{"formula": "NbIr4Al3", "sg": "P4/mmm", "xc": "r2SCAN meta-GGA", "electrons per atom (filled shells, Nb 4d)": 4.1, "band centre from the Fermi level (filled shells, Nb 4d) [eV]": -2.68, "electrons per atom (filled shells, Ir 5d)": 8.1, "band centre from the Fermi level (filled shells, Ir 5d) [eV]": -3.51, "electrons per atom (filled shells, Al 3p)": 2.2, "band centre from the Fermi level (filled shells, Al 3p) [eV]": -5.09}
{"formula": "Ba2CuGa3Sn4", "sg": "P-4m2, #115", "xc": "r2SCAN meta-GGA", "electrons per atom (filled shells, Ga 4p)": 2.3, "band centre from the Fermi level (filled shells, Ga 4p) [eV]": -3.71, "electrons per atom (filled shells, Sn 5s)": 1.4, "band centre from the Fermi level (filled shells, Sn 5s) [eV]": -7.40, "electrons per atom (filled shells, Sn 5p)": 2.9, "band centre from the Fermi level (filled shells, Sn 5p) [eV]": -2.96}
{"formula": "EuSc(BO3)2", "sg": "R-3", "xc": "r2SCAN meta-GGA", "electrons per atom (filled shells, Eu 5d)": 1.0, "band centre from the valence band top (filled shells, Eu 5d) [eV]": -3.42, "electrons per atom (filled shells, Eu 4f)": 6.2, "band centre from the valence band top (filled shells, Eu 4f) [eV]": -1.09, "electrons per atom (filled shells, Sc 3d)": 1.1, "band centre from the valence band top (filled shells, Sc 3d) [eV]": -3.36}
{"formula": "AlFe2Y", "sg": "Pmma, #51", "xc": "r2SCAN meta-GGA", "electrons per atom (filled shells, Y 4d)": 2.2, "band centre from the Fermi level (filled shells, Y 4d) [eV]": -2.16, "electrons per atom (filled shells, Fe 3d)": 6.8, "band centre from the Fermi level (filled shells, Fe 3d) [eV]": -2.36, "electrons per atom (filled shells, Al 3p)": 2.4, "band centre from the Fermi level (filled shells, Al 3p) [eV]": -2.48}
{"formula": "Br6Cs2RbTl3", "sg": "C2/m, #12", "xc": "r²SCAN+rVV10", "electrons per atom (filled shells, Tl 6p)": 0.8, "electrons per atom (filled shells, Br 4p)": 5.6, "band centre from the valence band top (filled shells, Br 4p) [eV]": -1.21}
{"formula": "Y4Cu3O4S4", "sg": "I-42m", "xc": "r2SCAN meta-GGA", "electrons per atom (filled shells, Y 4d)": 1.3, "band centre from the Fermi level (filled shells, Y 4d) [eV]": -3.78, "electrons per atom (filled shells, Cu 3d)": 9.7, "band centre from the Fermi level (filled shells, Cu 3d) [eV]": -2.13, "electrons per atom (filled shells, O 2p)": 4.9, "band centre from the Fermi level (filled shells, O 2p) [eV]": -3.36}
{"formula": "AlO4Sb", "sg": "I41md, #109", "xc": "r2SCAN meta-GGA", "electrons per atom (filled shells, Al 3p)": 0.7, "band centre from the valence band top (filled shells, Al 3p) [eV]": -4.31, "electrons per atom (filled shells, Sb 5s)": 0.7, "band centre from the valence band top (filled shells, Sb 5s) [eV]": -8.79, "electrons per atom (filled shells, Sb 5p)": 1.1, "band centre from the valence band top (filled shells, Sb 5p) [eV]": -5.41}
{"formula": "Al2ScZr", "sg": "Amm2, #38", "xc": "r2SCAN meta-GGA", "electrons per atom (filled shells, Sc 3d)": 1.9, "band centre from the Fermi level (filled shells, Sc 3d) [eV]": -1.29, "electrons per atom (filled shells, Zr 4d)": 3.2, "band centre from the Fermi level (filled shells, Zr 4d) [eV]": -1.52, "electrons per atom (filled shells, Al 3p)": 2.4, "band centre from the Fermi level (filled shells, Al 3p) [eV]": -2.53}
{"formula": "Ge3Li2Lu3", "sg": "Cmcm, #63", "xc": "r2SCAN meta-GGA", "electrons per atom (filled shells, Ge 4p)": 3.3, "band centre from the Fermi level (filled shells, Ge 4p) [eV]": -2.45}
{"formula": "AlV6W", "sg": "Amm2, #38", "xc": "r2SCAN meta-GGA", "electrons per atom (filled shells, V 3d)": 4.0, "band centre from the Fermi level (filled shells, V 3d) [eV]": -1.41, "electrons per atom (filled shells, W 5d)": 5.1, "band centre from the Fermi level (filled shells, W 5d) [eV]": -2.24, "electrons per atom (filled shells, Al 3p)": 2.6, "band centre from the Fermi level (filled shells, Al 3p) [eV]": -2.77}
{"formula": "CsNbO8P2", "sg": "C2/m, #12", "xc": "r2SCAN meta-GGA", "electrons per atom (filled shells, Cs 5p)": 6.0, "band centre from the valence band top (filled shells, Cs 5p) [eV]": -5.18, "electrons per atom (filled shells, Nb 4d)": 2.5, "band centre from the valence band top (filled shells, Nb 4d) [eV]": -4.73, "electrons per atom (filled shells, P 3p)": 1.0, "band centre from the valence band top (filled shells, P 3p) [eV]": -4.90}
{"formula": "BiCa2Sn2", "sg": "P4/mbm, #127", "xc": "r²SCAN+rVV10", "electrons per atom (filled shells, Bi 6p)": 3.5, "band centre from the Fermi level (filled shells, Bi 6p) [eV]": -2.73}
{"formula": "Ir2PuSi2", "sg": "P4/nmm, #129", "xc": "r2SCAN meta-GGA", "electrons per atom (filled shells, Pu 6d)": 2.6, "band centre from the Fermi level (filled shells, Pu 6d) [eV]": -3.70, "electrons per atom (filled shells, Pu 5f)": 5.3, "band centre from the Fermi level (filled shells, Pu 5f) [eV]": -1.25, "electrons per atom (filled shells, Ir 5d)": 8.0, "band centre from the Fermi level (filled shells, Ir 5d) [eV]": -3.52}
{"formula": "CoFeGeTi", "sg": "F-43m, #216", "xc": "r2SCAN meta-GGA", "electrons per atom (filled shells, Ti 3d)": 3.0, "band centre from the Fermi level (filled shells, Ti 3d) [eV]": -2.58, "electrons per atom (filled shells, Fe 3d)": 7.0, "band centre from the Fermi level (filled shells, Fe 3d) [eV]": -1.95, "electrons per atom (filled shells, Co 3d)": 7.9, "band centre from the Fermi level (filled shells, Co 3d) [eV]": -2.46}
{"formula": "Ge3Mg5Sr", "sg": "Cmcm, #63", "xc": "r2SCAN meta-GGA", "electrons per atom (filled shells, Ge 4s)": 1.7, "band centre from the Fermi level (filled shells, Ge 4s) [eV]": -8.47, "electrons per atom (filled shells, Ge 4p)": 4.5, "band centre from the Fermi level (filled shells, Ge 4p) [eV]": -2.27}
{"formula": "K3Pu2SbTe6", "sg": "C2/m, #12", "xc": "r²SCAN+rVV10", "electrons per atom (filled shells, K 3p)": 6.0, "band centre from the valence band top (filled shells, K 3p) [eV]": -14.01, "electrons per atom (filled shells, Pu 6d)": 2.1, "electrons per atom (filled shells, Pu 5f)": 5.3, "band centre from the valence band top (filled shells, Pu 5f) [eV]": -0.66, "electrons per atom (filled shells, Sb 5s)": 2.0}
{"formula": "Cs2Sc2Se6Zr", "sg": "C2/m, #12", "xc": "r²SCAN+rVV10", "electrons per atom (filled shells, Cs 5p)": 6.0, "band centre from the valence band top (filled shells, Cs 5p) [eV]": -8.67, "electrons per atom (filled shells, Sc 3d)": 1.6, "electrons per atom (filled shells, Zr 4d)": 2.6, "electrons per atom (filled shells, Se 4p)": 4.8, "band centre from the valence band top (filled shells, Se 4p) [eV]": -2.10}
{"formula": "Ta5NbRu4", "sg": "C2/m", "xc": "r2SCAN meta-GGA", "electrons per atom (filled shells, Ta 5d)": 3.9, "band centre from the Fermi level (filled shells, Ta 5d) [eV]": -3.21, "electrons per atom (filled shells, Nb 4d)": 4.1, "band centre from the Fermi level (filled shells, Nb 4d) [eV]": -3.18, "electrons per atom (filled shells, Ru 4d)": 7.3, "band centre from the Fermi level (filled shells, Ru 4d) [eV]": -3.64}
{"formula": "NiPd2Te4", "sg": "C2/m, #12", "xc": "r2SCAN meta-GGA", "electrons per atom (filled shells, Ni 3d)": 8.9, "band centre from the Fermi level (filled shells, Ni 3d) [eV]": -1.97, "electrons per atom (filled shells, Pd 4d)": 9.2, "band centre from the Fermi level (filled shells, Pd 4d) [eV]": -3.56, "electrons per atom (filled shells, Te 5s)": 1.9, "band centre from the Fermi level (filled shells, Te 5s) [eV]": -11.92}
{"formula": "Ag2BaSn2", "sg": "I4/mmm, #139", "xc": "r2SCAN meta-GGA", "electrons per atom (filled shells, Ba 5p)": 6.0, "band centre from the Fermi level (filled shells, Ba 5p) [eV]": -13.66, "electrons per atom (filled shells, Ag 4d)": 9.8, "band centre from the Fermi level (filled shells, Ag 4d) [eV]": -4.90, "electrons per atom (filled shells, Sn 5s)": 1.6, "band centre from the Fermi level (filled shells, Sn 5s) [eV]": -7.30}
{"formula": "Ag2Au9Cu", "sg": "P4/mmm, #123", "xc": "r2SCAN meta-GGA", "electrons per atom (filled shells, Cu 3d)": 9.8, "band centre from the Fermi level (filled shells, Cu 3d) [eV]": -2.27, "electrons per atom (filled shells, Ag 4d)": 9.9, "band centre from the Fermi level (filled shells, Ag 4d) [eV]": -4.57, "electrons per atom (filled shells, Au 5d)": 9.8, "band centre from the Fermi level (filled shells, Au 5d) [eV]": -4.43}
{"formula": "O5W2", "sg": "Cmmm, #65", "xc": "r²SCAN+U", "electrons per atom (filled shells, W 5d)": 3.3, "band centre from the Fermi level (filled shells, W 5d) [eV]": -5.95, "electrons per atom (filled shells, O 2p)": 4.9, "band centre from the Fermi level (filled shells, O 2p) [eV]": -5.78}
{"formula": "GaLaPd2Si", "sg": "P4/nmm, #129", "xc": "r2SCAN meta-GGA", "electrons per atom (filled shells, Ga 4s)": 1.1, "band centre from the Fermi level (filled shells, Ga 4s) [eV]": -6.33, "electrons per atom (filled shells, Ga 4p)": 2.1, "band centre from the Fermi level (filled shells, Ga 4p) [eV]": -2.73, "electrons per atom (filled shells, Si 3p)": 2.8, "band centre from the Fermi level (filled shells, Si 3p) [eV]": -3.17}
{"formula": "BO6V3", "sg": "Pnma, #62", "xc": "r²SCAN+U", "electrons per atom (filled shells, V 3d)": 3.1, "band centre from the valence band top (filled shells, V 3d) [eV]": -2.58, "electrons per atom (filled shells, B 2p)": 0.9, "band centre from the valence band top (filled shells, B 2p) [eV]": -7.57, "electrons per atom (filled shells, O 2p)": 5.0, "band centre from the valence band top (filled shells, O 2p) [eV]": -5.13}